First-principles data

When interstitial H near the interface of amorphous Al2O3 on amorphous In3GaZn2O8 (0.2 Å into the amorphous Al2O3 from interface 2, bonded to 1 O at charge +1, bonded to 1 Ga at charge -1) is calculated with HISS (remark: one site in one model; one charge is only metastable; the H stays a proton, with its electrons on the stack's own atoms; its depth differs with its charge; the same calculation in HSE06 missed its lab check), the transition level above valence band of amorphous In3GaZn2O8 (+1/0) is 5.27 eV. We ran HISS on oxygen interstitial near the heterointerface of an amorphous HfO2 film on amorphous In3GaZn2O8 (5.9 Å deep in the a-HfO2 layer measured from interface 1, with bonds to 2 Hf and 1 O when charged +2, and to 3 Hf when charged -2) (remark: one site in one model; a metastable level in HSE06; includes a wider rearrangement of the stack; the defect moves or rebonds away from this site; not converged with the cell's size; the same calculation in HSE06 missed its lab check) and found that its transition level above valence band of amorphous In3GaZn2O8 (-1/-2) is 1.59 eV.